Relaxed structures from a DFT study of these cases:
- an O vacancy with added F near the interface of Si4O5N2 on Si(001)
- an O vacancy near the interface of Si4O5N2 on Si(001)

They can include metastable forms and reference structures, such as a clean host or a free molecule. Learned potentials proposed many of the starting structures, and made any amorphous part.

A periodic cell (FH6N22O53Si154, charge -1), relaxed in r2SCAN:
236
Lattice="11.5491 0 0 0 11.5491 0 -0.5436 -0.5228 28.8671" pbc="T T T"
O 10.91 7.345 0.143
O 3.302 11.322 0.324
O 0.395 11.351 0.304
Si 10.3 11.402 0.508
Si 9.299 3.856 0.576
O 5.141 6.036 0.584
Si 4.567 7.549 0.637
Si 4.947 11.262 0.612
Si 2.208 3.573 0.656
Si 5.205 3.298 0.818
Si 9.471 7.463 0.995
Si 2.272 7.593 1.018
Si 1.846 11.355 1.121
Si 9.571 1.79 1.803
O 5.579 8.089 1.798
Si 5.476 5.251 2.028
Si 1.802 5.532 2.028
Si 9.56 9.579 1.979
Si 5.495 1.467 2.121
Si 1.848 1.833 2.227
Si 9.382 5.531 2.228
Si 5.547 9.673 2.27
Si 1.824 9.427 2.381
Si 7.594 1.722 3.254
Si 11.365 1.857 3.407
Si 7.395 5.615 3.414
Si 11.411 5.558 3.428
Si 7.621 9.656 3.393
Si 3.661 5.565 3.506
Si 11.351 9.453 3.523
Si 3.71 1.724 3.622
Si 3.705 9.565 3.729
Si 7.512 3.652 4.725
Si 7.51 7.613 4.707
Si 7.598 -0.061 4.817
Si 11.374 7.496 4.817
Si 11.383 11.449 4.785
Si 3.717 3.685 4.909
Si 11.395 3.699 4.857
Si 3.716 7.516 4.873
Si 3.663 11.446 5.044
Si 9.424 7.531 6.135
Si 9.496 -0.106 6.189
Si 1.766 3.677 6.234
Si 5.663 3.667 6.21
Si 9.431 3.697 6.158
Si 1.757 7.532 6.19
Si 5.657 7.555 6.186
Si 5.677 11.426 6.221
Si 1.693 11.432 6.253
Si 5.673 5.62 7.546
Si 9.442 5.625 7.535
Si 1.74 9.473 7.541
Si 9.47 9.477 7.505
Si 1.755 1.776 7.616
Si 5.651 1.765 7.594
Si 9.479 1.791 7.569
Si 1.771 5.622 7.575
Si 5.644 9.48 7.552
Si 3.712 1.748 8.931
Si 7.564 1.754 8.942
Si 3.727 5.623 8.911
Si 7.558 5.624 8.943
Si 11.379 5.625 8.921
Si -0.166 9.481 8.902
Si 3.683 9.492 8.88
Si 7.568 9.486 8.906
Si -0.157 1.774 8.957
Si -0.144 -0.168 10.313
Si 3.707 -0.174 10.299
Si 7.56 -0.166 10.318
Si -0.145 3.691 10.292
Si 3.719 3.676 10.267
Si 7.554 3.678 10.272
Si -0.143 7.58 10.267
Si 3.701 7.581 10.252
Si 7.567 7.576 10.27
Si 9.467 3.636 11.616
Si 1.801 3.653 11.636
Si 5.638 3.687 11.632
Si 1.784 7.546 11.642
Si 9.494 7.592 11.623
Si 5.628 7.651 11.607
Si 1.799 -0.184 11.684
Si 5.62 -0.164 11.684
Si 9.486 -0.165 11.686
Si 9.523 5.603 12.843
Si 5.61 5.695 12.858
Si 5.619 1.769 13.028
Si 1.788 5.583 12.964
Si 1.778 1.743 13.051
Si 9.475 1.754 13.057
Si 1.845 9.441 13.068
Si 5.666 9.501 13.12
Si 9.478 9.476 13.07
Si 7.583 5.758 14.081
Si -0.18 5.41 14.258
Si 3.748 5.685 14.281
Si -0.15 1.677 14.433
Si 7.528 1.746 14.411
Si 3.712 1.805 14.419
Si -0.115 9.383 14.373
Si 3.753 9.461 14.522
Si 7.6 9.578 14.539
Si 7.456 3.872 15.377
Si -0.093 7.342 15.529
Si 3.676 3.816 15.695
Si 7.643 7.506 15.659
Si 3.739 -0.097 15.813
Si -0.206 3.574 15.839
Si -0.18 11.259 15.774
Si 3.795 7.473 15.859
Si 7.612 -0.038 16.036
Si 5.668 4.429 16.798
H 1.701 1.667 16.944
Si 9.197 3.826 16.886
Si 5.832 6.78 16.944
Si 1.739 6.895 16.9
Si 9.607 7.022 16.912
Si 1.735 0.169 17.002
Si 1.778 4.371 17.012
Si 5.573 -0.046 17.322
Si 9.646 -0.131 17.406
N 9.551 5.371 17.565
O 8.31 2.755 17.841
O 1.395 7.898 18.161
O 5.333 10.103 18.209
O 9.361 10.127 18.347
O 10.186 1.02 18.391
N 5.65 1.337 18.44
O 6.036 3.943 18.357
O 2.184 3.71 18.456
O 6.316 6.928 18.507
N 9.893 7.603 18.531
Si 6.899 2.592 18.644
F 10.972 3.156 18.99
Si 9.927 5.971 19.142
Si 1.815 -0.005 19.347
Si 9.38 8.938 19.442
N 3.538 -0.09 19.604
O 3.361 8.686 19.583
Si 4.389 9.945 19.556
Si 1.736 8.426 19.655
Si 4.513 1.333 19.795
Si 10.842 1.632 19.817
N 1.08 1.527 19.876
Si 1.912 3.073 19.932
Si 7.176 7.001 19.886
N 7.793 8.62 20.023
N 1.141 10.039 20.019
N 8.523 5.873 20.149
O 7.354 2.317 20.161
N 3.472 2.571 20.566
O 1.204 7.152 20.596
O 10.633 0.176 20.689
O 1.208 4.375 20.747
Si 0.246 5.748 20.656
O 7.519 -0.319 20.812
O 10.299 9.189 20.792
O 5.389 9.678 20.801
H 6.169 6.751 20.921
O 10.036 2.482 21.011
Si 6.994 9.717 21.055
Si -0.168 10.389 21.1
Si 6.998 1.16 21.267
N 5.315 1.137 21.356
Si 8.957 5.587 21.776
N 10.692 5.823 22.034
H 2.821 0.589 22.085
Si 3.832 1.649 22.06
Si 9.158 2.642 22.333
O 8.513 4.136 22.336
O 7.893 1.621 22.53
O 8.065 6.67 22.594
O 7.288 9.259 22.6
O 0.453 10.546 22.624
Si 7.204 7.812 23.319
O 5.616 7.423 23.366
O 3.923 2.081 23.64
O 10.067 2.452 23.651
H 1.427 4.989 23.654
Si 10.941 6.159 23.702
O 10.751 7.756 24.021
Si 0.961 10.952 24.126
H 7.08 4.392 24.34
N 0.843 5.48 24.318
O 3.206 8.095 24.315
O 2.478 -0.027 24.36
O 9.656 5.545 24.502
O 0.03 0.588 24.707
Si 4.683 7.519 24.68
Si 3.555 1.071 24.898
N 7.805 7.759 24.929
Si 10.445 1.689 25.002
N 0.851 9.501 25.045
N 7.103 4.964 25.174
Si 8.373 6.103 25.32
Si 10.879 8.771 25.282
O 4.886 0.292 25.411
O 4.585 6.037 25.376
O 9.762 9.932 25.408
Si 2.167 8.534 25.504
O 9.185 0.937 25.695
N 5.345 8.633 25.814
O 10.962 2.817 26.025
Si 1.344 5.584 25.963
Si 7.026 8.84 26.035
N 7.247 10.56 26.022
O 3.017 1.981 26.13
Si 5.725 5.16 26.163
O 1.812 7.115 26.217
Si 8.878 11.006 26.257
O 2.475 4.51 26.414
Si 5.907 -0.066 26.635
O 2.925 9.428 26.613
O 10.87 7.938 26.67
N 5.093 3.687 26.791
N 8.854 6.183 26.95
Si 3.397 3.311 27.009
N 0.001 5.296 27.006
Si 4.409 9.127 27.15
O 6.47 1.305 27.296
Si -0.396 3.662 27.369
O 6.278 6.046 27.423
Si 10.448 6.551 27.404
O 7.415 8.397 27.559
Si 6.081 2.765 27.915
Si 7.609 6.814 27.95
N 5.073 10.553 27.865
O 9.204 10.942 27.852
O 0.728 2.869 28.208
O 4.314 7.912 28.199
O 9.914 3.671 28.378
O 7.451 3.439 28.456
H 1.211 7.312 28.529
N 3.197 2.998 28.728

A periodic cell (FH6N22O53Si154, net moment 1 μB), relaxed in r2SCAN:
236
Lattice="11.5491 0 0 0 11.5491 0 -0.5436 -0.5228 28.8671" pbc="T T T"
O 10.911 7.304 0.141
O 3.31 11.325 0.327
O 0.403 11.351 0.3
Si 10.308 11.408 0.505
Si 9.302 3.842 0.559
O 5.148 6.031 0.584
Si 4.573 7.543 0.646
Si 4.953 11.262 0.62
Si 2.198 3.565 0.657
Si 5.194 3.288 0.819
Si 9.474 7.451 0.995
Si 2.276 7.59 1.016
Si 1.852 11.354 1.121
Si 9.574 1.788 1.806
O 5.568 8.078 1.823
Si 5.479 5.241 2.026
Si 1.805 5.529 2.026
Si 9.569 9.575 1.967
Si 5.497 1.464 2.129
Si 1.848 1.83 2.231
Si 9.396 5.517 2.218
Si 5.551 9.668 2.275
Si 1.831 9.425 2.379
Si 7.598 1.721 3.255
Si 11.367 1.857 3.411
Si 7.405 5.604 3.404
Si 11.418 5.558 3.428
Si 7.63 9.651 3.386
Si 3.665 5.563 3.503
Si 11.356 9.452 3.519
Si 3.711 1.725 3.626
Si 3.708 9.567 3.732
Si 7.516 3.65 4.725
Si 7.518 7.606 4.697
Si 7.603 -0.066 4.812
Si 11.379 7.497 4.816
Si 11.387 11.446 4.786
Si 3.719 3.687 4.91
Si 11.399 3.701 4.858
Si 3.72 7.515 4.869
Si 3.663 11.447 5.046
Si 9.428 7.531 6.131
Si 9.499 -0.107 6.187
Si 1.77 3.68 6.236
Si 5.666 3.671 6.208
Si 9.434 3.699 6.156
Si 1.763 7.534 6.19
Si 5.663 7.554 6.178
Si 5.68 11.426 6.214
Si 1.697 11.431 6.258
Si 5.674 5.624 7.545
Si 9.444 5.627 7.533
Si 1.749 9.472 7.547
Si 5.647 9.481 7.542
Si 9.473 9.477 7.502
Si 1.758 1.779 7.616
Si 5.653 1.766 7.587
Si 9.482 1.792 7.563
Si 1.775 5.626 7.578
Si 3.717 1.753 8.927
Si 7.565 1.757 8.934
Si -0.169 5.63 8.918
Si 3.731 5.629 8.916
Si 7.56 5.628 8.94
Si -0.163 9.484 8.898
Si 3.698 9.492 8.885
Si 7.566 9.489 8.898
Si -0.156 1.777 8.952
Si -0.142 -0.163 10.306
Si 3.713 -0.166 10.297
Si 7.558 -0.163 10.308
Si -0.144 3.695 10.285
Si 3.727 3.679 10.268
Si 7.554 3.679 10.264
Si -0.142 7.585 10.264
Si 3.716 7.584 10.267
Si 7.565 7.583 10.265
Si 9.466 3.64 11.605
Si 1.802 3.66 11.628
Si 5.648 3.686 11.636
Si 1.786 7.565 11.638
Si 5.647 7.639 11.631
Si 9.489 7.611 11.614
Si 1.802 -0.174 11.675
Si 5.626 -0.156 11.683
Si 9.483 -0.162 11.671
Si 9.517 5.616 12.815
Si 1.808 5.598 12.942
Si 5.638 5.672 12.892
Si 1.785 1.751 13.043
Si 5.632 1.777 13.04
Si 9.471 1.755 13.039
Si 1.832 9.461 13.069
Si 5.661 9.512 13.117
Si 9.472 9.491 13.068
Si 7.63 5.74 14.127
Si -0.176 5.469 14.201
Si 3.752 5.681 14.283
Si -0.159 1.677 14.406
Si 7.553 1.743 14.431
Si 3.716 1.81 14.418
Si -0.129 9.419 14.384
Si 3.744 9.461 14.509
Si 7.592 9.598 14.531
Si 7.461 3.845 15.421
Si -0.103 7.368 15.515
Si 7.621 7.534 15.646
Si -0.188 3.624 15.715
Si 3.689 3.814 15.699
Si -0.209 -0.251 15.805
Si 3.731 -0.102 15.799
Si 3.786 7.477 15.847
Si 7.603 -0.037 16.058
Si 5.671 4.457 16.81
Si 5.819 6.806 16.94
Si 1.731 6.889 16.873
Si 9.579 7.071 16.872
Si 1.731 0.174 16.989
H 1.713 1.671 16.973
Si 1.768 4.365 16.974
Si 5.548 -0.038 17.313
Si 9.547 3.757 17.27
Si 9.619 -0.1 17.467
N 9.508 5.442 17.535
O 8.23 2.768 17.694
O 1.388 7.877 18.148
O 5.321 10.126 18.225
N 5.597 1.367 18.409
O 2.034 3.649 18.43
O 6.023 3.969 18.376
O 9.374 10.184 18.443
O 6.288 6.968 18.505
N 9.867 7.661 18.491
O 10.12 1.029 18.551
Si 6.865 2.598 18.601
F 10.485 3.477 18.607
Si 9.899 6.049 19.12
Si 1.781 -0.034 19.322
Si 9.361 8.938 19.467
N 3.5 -0.08 19.605
Si 1.739 8.404 19.631
O 3.353 8.693 19.573
Si 4.372 9.96 19.562
Si 4.463 1.36 19.767
N 0.96 1.5 19.881
Si 1.824 3.053 19.927
Si 7.144 7.027 19.886
Si 10.783 1.333 20.026
N 7.767 8.644 20.033
N 1.107 10.013 19.997
O 7.396 2.291 20.086
N 8.508 5.92 20.134
N 3.379 2.556 20.549
Si 0.207 5.776 20.64
O 1.216 7.14 20.585
O 1.093 4.347 20.703
O 7.489 -0.307 20.811
O 10.318 9.057 20.82
O 5.358 9.704 20.818
O 10.573 0.011 20.933
O 10.068 2.465 20.948
H 6.138 6.765 20.918
Si 6.965 9.73 21.072
Si 6.984 1.184 21.227
Si -0.131 10.216 21.183
N 5.298 1.214 21.31
Si 8.952 5.628 21.759
N 10.681 5.862 22.024
H 2.831 0.551 22.077
Si 3.803 1.646 22.052
Si 9.174 2.656 22.299
O 8.547 4.145 22.261
O 7.902 1.649 22.473
O 8.035 6.676 22.582
O 7.271 9.269 22.608
O 0.562 10.378 22.65
Si 7.187 7.818 23.328
O 5.599 7.433 23.37
O 3.904 2.065 23.629
O 10.09 2.443 23.599
H 1.485 5.118 23.633
Si 10.934 6.173 23.703
O 10.748 7.769 24.021
Si 0.998 10.893 24.151
H 7.055 4.389 24.333
N 0.832 5.482 24.314
O 3.195 8.089 24.342
O 2.502 -0.06 24.374
O 9.641 5.547 24.478
O 0.027 0.55 24.599
Si 4.678 7.52 24.695
Si 3.565 1.057 24.905
N 7.803 7.756 24.927
Si 10.469 1.664 24.953
N 0.855 9.483 25.11
N 7.092 4.959 25.167
Si 8.364 6.096 25.317
Si 10.877 8.757 25.308
O 4.907 0.298 25.406
O 4.58 6.034 25.378
O 9.765 9.919 25.423
O 9.205 0.925 25.647
Si 2.171 8.508 25.553
N 5.35 8.634 25.82
O 11.022 2.771 25.979
Si 1.336 5.562 25.965
Si 7.032 8.841 26.041
N 7.256 10.561 26.024
O 3.018 1.964 26.13
Si 5.718 5.154 26.167
O 1.82 7.083 26.247
Si 8.886 11.011 26.254
O 2.467 4.484 26.398
Si 5.919 -0.063 26.642
O 10.867 7.902 26.677
O 2.932 9.405 26.651
N 5.088 3.68 26.791
N 8.846 6.164 26.944
Si 3.392 3.298 27.01
N -0.016 5.258 26.987
Si 4.427 9.124 27.169
O 6.487 1.31 27.294
Si -0.398 3.617 27.339
O 6.275 6.044 27.418
Si 10.44 6.513 27.404
O 7.428 8.391 27.559
O 9.215 10.976 27.846
Si 6.073 2.762 27.923
N 5.084 10.559 27.87
Si 7.608 6.805 27.951
O 0.715 2.849 28.212
O 4.354 7.911 28.218
O 9.874 3.594 28.296
O 7.422 3.455 28.487
H 1.203 7.309 28.532
N 3.187 2.991 28.727

A periodic cell (FH6N22O53Si154, charge +1), relaxed in HSE06:
236
Lattice="11.5491 0 0 0 11.5491 0 -0.5436 -0.5228 28.8671" pbc="T T T"
O 10.91 7.282 0.165
O 3.297 11.318 0.339
O 0.39 11.352 0.321
Si 10.299 11.419 0.522
Si 9.293 3.83 0.571
O 5.151 6.03 0.609
Si 4.936 11.251 0.636
Si 2.188 3.562 0.668
Si 4.572 7.538 0.677
Si 5.171 3.289 0.833
Si 9.471 7.445 1.009
Si 2.273 7.58 1.039
Si 1.841 11.35 1.134
Si 9.563 1.788 1.829
O 5.556 8.075 1.855
Si 5.464 5.237 2.048
Si 1.796 5.521 2.044
Si 9.555 9.576 1.973
Si 5.478 1.46 2.138
Si 1.84 1.826 2.243
Si 9.381 5.508 2.228
Si 5.532 9.665 2.298
Si 1.814 9.421 2.39
Si 7.58 1.718 3.267
Si 11.355 1.859 3.422
Si 7.392 5.596 3.42
Si 11.402 5.554 3.437
Si 7.617 9.649 3.396
Si 3.649 5.56 3.52
Si 11.337 9.451 3.526
Si 3.698 1.723 3.64
Si 3.687 9.566 3.747
Si 7.498 3.644 4.738
Si 7.5 7.605 4.705
Si 7.584 -0.068 4.822
Si 11.355 7.493 4.819
Si 11.364 11.447 4.788
Si 3.703 3.684 4.923
Si 11.379 3.7 4.869
Si 3.699 7.513 4.881
Si 3.642 11.447 5.059
Si 9.406 7.528 6.138
Si 9.478 -0.107 6.195
Si 1.749 3.681 6.241
Si 5.648 3.669 6.22
Si 9.414 3.697 6.166
Si 1.736 7.531 6.19
Si 5.644 7.553 6.185
Si 5.661 11.424 6.223
Si 1.667 11.433 6.257
Si 9.421 5.626 7.54
Si 1.712 9.473 7.535
Si 5.622 9.479 7.55
Si 9.447 9.476 7.507
Si 1.728 1.778 7.615
Si 5.631 1.763 7.594
Si 9.457 1.79 7.572
Si 1.749 5.626 7.579
Si 5.652 5.625 7.551
Si 3.685 1.751 8.92
Si 7.541 1.757 8.943
Si 3.703 5.632 8.913
Si 7.537 5.629 8.947
Si 11.357 5.63 8.922
Si 3.654 9.494 8.866
Si 7.542 9.488 8.906
Si 11.36 9.484 8.899
Si 11.368 1.778 8.957
Si 3.667 7.596 10.248
Si -0.169 -0.164 10.307
Si 3.669 -0.172 10.279
Si 7.531 -0.163 10.316
Si -0.169 3.696 10.289
Si 3.692 3.677 10.255
Si 7.527 3.681 10.271
Si -0.168 7.587 10.266
Si 7.536 7.582 10.275
Si 9.443 3.644 11.609
Si 1.778 3.659 11.627
Si 5.605 3.684 11.623
Si 1.754 7.561 11.646
Si 9.469 7.61 11.619
Si 5.588 7.661 11.603
Si 1.772 -0.172 11.677
Si 5.575 -0.165 11.658
Si 9.462 -0.157 11.676
Si 9.488 5.617 12.827
Si 5.543 5.696 12.837
Si 1.756 1.755 13.046
Si 5.572 1.757 13.007
Si 9.447 1.761 13.044
Si 1.766 5.589 12.951
Si 1.814 9.463 13.069
Si 5.627 9.519 13.108
Si 9.455 9.494 13.068
Si 7.525 5.775 14.026
Si -0.206 5.442 14.231
Si 3.704 5.672 14.3
Si -0.177 1.704 14.419
Si 7.488 1.722 14.372
Si 3.682 1.808 14.423
Si -0.143 9.43 14.386
Si 3.721 9.461 14.517
Si 7.568 9.621 14.514
Si 7.334 3.862 15.271
Si -0.081 7.37 15.509
Si 7.554 7.536 15.584
Si 3.63 3.801 15.731
Si -0.184 -0.23 15.801
Si 3.738 -0.1 15.807
Si -0.253 3.611 15.802
Si 3.76 7.474 15.859
Si 7.619 -0.014 16.05
Si 9.078 3.832 16.723
Si 9.536 7.082 16.741
Si 5.634 4.446 16.788
Si 5.799 6.795 16.941
Si 1.721 6.865 16.908
Si 1.749 0.194 17.006
H 1.736 1.694 17.021
Si 1.715 4.362 17.025
Si 5.575 -0.033 17.305
N 9.34 5.404 17.414
Si 9.673 -0.043 17.463
O 8.307 2.759 17.769
O 5.361 10.126 18.214
O 6.051 3.954 18.335
O 1.379 7.776 18.25
N 5.642 1.354 18.421
N 9.757 7.628 18.422
O 9.469 10.22 18.442
O 10.228 1.103 18.536
O 1.925 3.742 18.547
O 6.293 6.973 18.509
Si 6.901 2.596 18.593
Si 9.536 6.047 18.922
Si 1.842 -0.046 19.338
Si 9.374 8.952 19.428
F 11.092 5.495 19.518
N 3.553 -0.091 19.611
O 3.416 8.679 19.556
Si 4.426 9.959 19.551
Si 1.816 8.393 19.666
Si 4.533 1.335 19.782
N 1.033 1.49 19.935
Si 7.091 7.09 19.908
Si 10.857 1.313 20.031
Si 1.913 3.026 20
N 7.794 8.669 20.034
N 1.182 9.991 20.032
O 7.408 2.313 20.094
N 8.444 5.915 20.157
N 3.467 2.537 20.558
O 1.347 7.11 20.688
O 10.379 9.027 20.748
O 7.544 -0.298 20.82
O 5.403 9.709 20.812
O 10.61 -0.011 20.91
O 10.148 2.495 20.898
O 1.273 4.309 20.938
Si 0.507 5.742 20.968
H 6.097 6.855 20.953
Si 7.001 9.754 21.088
Si 7.037 1.195 21.227
Si -0.094 10.194 21.177
N 5.357 1.183 21.328
Si 8.981 5.652 21.772
N 10.731 5.895 22.037
H 2.89 0.531 22.07
Si 3.87 1.619 22.069
O 8.636 4.152 22.221
Si 9.251 2.66 22.269
O 7.984 1.661 22.448
O 8.066 6.717 22.551
O 7.296 9.278 22.615
O 0.558 10.363 22.656
Si 7.201 7.832 23.34
O 5.621 7.437 23.375
O 3.947 2.047 23.636
O 10.164 2.445 23.57
Si 10.932 6.177 23.755
H 0.981 4.526 23.876
O 10.804 7.752 24.095
Si 1.009 10.894 24.155
N 0.827 5.434 24.298
O 3.223 8.099 24.337
O 2.508 -0.049 24.355
H 7.066 4.361 24.368
O 9.593 5.551 24.423
O 0.04 0.549 24.597
Si 4.697 7.519 24.706
Si 3.581 1.047 24.913
N 7.813 7.758 24.93
Si 10.483 1.661 24.95
N 0.876 9.494 25.122
N 7.089 4.963 25.176
Si 8.354 6.099 25.33
O 4.904 0.268 25.419
O 4.594 6.038 25.387
Si 10.907 8.768 25.372
Si 2.189 8.503 25.54
O 9.78 9.913 25.463
O 9.212 0.917 25.614
N 5.364 8.626 25.837
O 11.019 2.778 25.973
Si 1.328 5.538 25.964
N 7.262 10.561 26.041
O 3.034 1.964 26.123
Si 7.043 8.842 26.056
Si 5.72 5.153 26.184
O 1.777 7.069 26.169
Si 8.891 11.019 26.27
O 2.457 4.464 26.383
Si 5.912 -0.077 26.664
O 10.891 7.913 26.733
O 2.942 9.357 26.668
N 5.085 3.684 26.806
N 8.868 6.172 26.939
Si 3.393 3.293 27.018
N -0.013 5.246 27.006
Si 4.438 9.101 27.193
O 6.457 1.306 27.303
Si -0.41 3.606 27.355
O 6.298 6.04 27.424
Si 10.456 6.511 27.433
O 7.448 8.384 27.562
Si 6.057 2.755 27.943
N 5.08 10.542 27.887
O 9.219 11.019 27.857
Si 7.628 6.802 27.956
O 0.697 2.84 28.228
O 4.365 7.895 28.244
O 9.851 3.573 28.289
O 7.408 3.431 28.51
H 1.218 7.28 28.543
N 3.172 2.995 28.728

A periodic cell (FH6N22O53Si154, net moment 1 μB), relaxed in HSE06:
236
Lattice="11.5491 0 0 0 11.5491 0 -0.5436 -0.5228 28.8671" pbc="T T T"
O 10.911 7.292 0.138
O 3.304 11.32 0.346
O 0.396 11.351 0.325
Si 10.305 11.407 0.527
Si 9.303 3.83 0.564
O 5.149 6.038 0.606
Si 4.945 11.258 0.627
Si 2.197 3.571 0.665
Si 4.573 7.547 0.671
Si 5.178 3.296 0.824
Si 9.479 7.447 0.99
Si 2.277 7.586 1.043
Si 1.848 11.353 1.137
Si 9.578 1.786 1.825
O 5.567 8.081 1.845
Si 5.474 5.243 2.041
Si 1.81 5.525 2.049
Si 9.572 9.568 1.978
Si 5.49 1.467 2.131
Si 1.853 1.833 2.24
Si 9.399 5.513 2.218
Si 5.548 9.67 2.289
Si 1.828 9.425 2.396
Si 7.595 1.72 3.261
Si 11.371 1.858 3.422
Si 7.408 5.6 3.411
Si 11.416 5.556 3.437
Si 7.632 9.648 3.394
Si 3.666 5.564 3.521
Si 11.355 9.45 3.533
Si 3.713 1.725 3.636
Si 3.707 9.569 3.745
Si 7.517 3.647 4.731
Si 7.519 7.604 4.702
Si 7.603 -0.066 4.816
Si 11.379 7.493 4.824
Si 11.389 11.446 4.793
Si 3.722 3.685 4.921
Si 11.4 3.701 4.868
Si 3.72 7.517 4.881
Si 3.664 11.45 5.056
Si 9.427 7.529 6.136
Si 9.499 -0.106 6.191
Si 1.772 3.68 6.243
Si 5.669 3.67 6.215
Si 9.434 3.697 6.162
Si 1.763 7.533 6.197
Si 5.666 7.553 6.184
Si 5.682 11.426 6.219
Si 1.696 11.431 6.265
Si 5.676 5.624 7.549
Si 9.444 5.626 7.537
Si 5.649 9.481 7.546
Si 9.473 9.477 7.504
Si 1.759 1.779 7.62
Si 5.656 1.765 7.591
Si 9.482 1.791 7.568
Si 1.777 5.625 7.583
Si 1.749 9.471 7.55
Si 3.719 1.752 8.929
Si 7.567 1.756 8.937
Si -0.168 5.631 8.92
Si 3.733 5.63 8.918
Si 7.562 5.629 8.943
Si -0.163 9.485 8.899
Si 3.699 9.491 8.886
Si 7.568 9.49 8.9
Si -0.155 1.777 8.955
Si -0.141 -0.163 10.307
Si 3.714 -0.166 10.297
Si 7.56 -0.163 10.309
Si -0.142 3.695 10.285
Si 3.728 3.679 10.267
Si 7.557 3.679 10.263
Si -0.141 7.586 10.264
Si 3.716 7.584 10.267
Si 7.567 7.584 10.265
Si 9.469 3.641 11.602
Si 1.804 3.661 11.625
Si 5.651 3.684 11.633
Si 1.786 7.566 11.636
Si 5.648 7.64 11.629
Si 9.491 7.613 11.613
Si 1.803 -0.173 11.674
Si 5.627 -0.157 11.681
Si 9.486 -0.161 11.671
Si 9.522 5.617 12.809
Si 1.81 5.599 12.938
Si 5.64 5.671 12.883
Si 1.786 1.754 13.039
Si 5.634 1.776 13.034
Si 9.473 1.757 13.035
Si 1.833 9.461 13.066
Si 5.664 9.511 13.114
Si 9.473 9.492 13.066
Si 7.631 5.74 14.115
Si -0.174 5.473 14.197
Si 3.757 5.68 14.273
Si -0.158 1.684 14.402
Si 7.554 1.74 14.424
Si 3.717 1.81 14.41
Si -0.128 9.421 14.381
Si 3.746 9.459 14.503
Si 7.593 9.598 14.527
Si 7.463 3.845 15.411
Si -0.098 7.37 15.512
Si 7.628 7.529 15.633
Si -0.19 3.631 15.712
Si 3.69 3.815 15.687
Si -0.208 -0.244 15.796
Si 3.729 -0.101 15.788
Si 3.796 7.472 15.834
Si 7.602 -0.035 16.051
Si 5.671 4.458 16.794
H 1.714 1.69 16.94
Si 5.829 6.803 16.931
Si 1.743 6.884 16.859
Si 9.581 7.067 16.865
Si 1.732 0.192 16.976
Si 1.771 4.368 16.961
Si 5.542 -0.03 17.305
Si 9.546 3.764 17.269
Si 9.622 -0.095 17.459
N 9.512 5.446 17.536
O 8.221 2.778 17.666
O 1.414 7.864 18.14
O 5.315 10.138 18.215
N 5.589 1.374 18.393
O 2.031 3.662 18.421
O 6.017 3.966 18.356
O 9.38 10.182 18.422
O 10.12 1.026 18.549
O 6.307 6.97 18.491
N 9.862 7.664 18.48
Si 6.86 2.599 18.581
F 10.465 3.478 18.609
Si 9.9 6.058 19.118
Si 1.784 -0.024 19.308
Si 9.365 8.945 19.454
N 3.5 -0.069 19.592
Si 1.75 8.405 19.62
O 3.36 8.703 19.57
Si 4.372 9.973 19.554
Si 4.461 1.371 19.753
N 0.963 1.508 19.866
Si 1.823 3.063 19.916
Si 7.152 7.041 19.876
Si 10.789 1.331 20.021
N 7.774 8.658 20.026
N 1.119 10.017 19.98
O 7.398 2.283 20.06
N 8.514 5.937 20.134
N 3.376 2.56 20.538
Si 0.208 5.788 20.637
O 1.219 7.148 20.574
O 1.092 4.358 20.691
O 7.487 -0.302 20.825
O 10.331 9.064 20.797
O 5.362 9.717 20.805
O 10.594 0.009 20.923
H 6.14 6.785 20.905
O 10.074 2.449 20.956
Si 6.964 9.735 21.068
Si 6.981 1.194 21.212
Si -0.115 10.214 21.169
N 5.297 1.23 21.29
Si 8.957 5.639 21.758
Si 3.804 1.648 22.038
N 10.685 5.881 22.021
H 2.839 0.547 22.063
O 8.569 4.15 22.247
Si 9.175 2.656 22.298
O 7.888 1.67 22.458
O 8.023 6.671 22.581
O 7.259 9.26 22.6
O 0.574 10.37 22.639
Si 7.175 7.815 23.324
O 5.589 7.433 23.374
O 3.91 2.057 23.616
O 10.068 2.429 23.611
H 1.465 5.103 23.631
Si 10.93 6.18 23.704
O 10.746 7.771 24.037
Si 0.997 10.888 24.141
H 7.057 4.385 24.343
N 0.823 5.481 24.312
O 2.492 -0.048 24.365
O 3.196 8.08 24.352
O 9.63 5.556 24.465
O 0.013 0.534 24.585
Si 4.678 7.516 24.704
Si 3.566 1.058 24.896
N 7.788 7.757 24.923
Si 10.463 1.648 24.958
N 0.858 9.48 25.107
N 7.094 4.96 25.172
Si 8.359 6.103 25.311
Si 10.882 8.755 25.323
O 4.897 0.286 25.406
O 4.591 6.032 25.387
O 9.762 9.904 25.46
Si 2.168 8.497 25.556
O 9.209 0.908 25.663
N 5.344 8.63 25.832
O 11.027 2.746 25.987
Si 1.328 5.553 25.961
Si 7.025 8.839 26.044
N 7.25 10.558 26.04
O 3.033 1.972 26.119
Si 5.726 5.153 26.175
O 1.811 7.071 26.243
Si 8.882 11.001 26.279
O 2.461 4.479 26.392
Si 5.904 -0.07 26.647
O 10.885 7.894 26.685
O 2.926 9.384 26.661
N 5.088 3.685 26.801
N 8.851 6.174 26.934
Si 3.393 3.301 27.008
N -0.024 5.244 26.982
Si 4.42 9.115 27.182
O 6.457 1.306 27.299
Si -0.408 3.605 27.34
O 6.287 6.036 27.428
Si 10.444 6.507 27.403
O 7.426 8.386 27.557
Si 6.061 2.757 27.933
Si 7.618 6.805 27.945
N 5.071 10.554 27.877
O 9.206 10.976 27.871
O 0.697 2.857 28.237
O 4.351 7.916 28.245
O 9.855 3.579 28.282
O 7.411 3.424 28.515
H 1.209 7.287 28.555
N 3.178 2.999 28.724
